- monoclinic Rb2ZrClI3Br2 in No. 8: r2SCAN shortest distance from Zr to its first shell of neighbours 2.453 Å, longest distance from Zr to its first shell of neighbours 2.900 Å
- monoclinic Zr3S3SeTe2 in No. 8: r2SCAN+D3(BJ) shortest distance from Zr to its first shell of neighbours 2.551 Å, longest distance from Zr to its first shell of neighbours 2.949 Å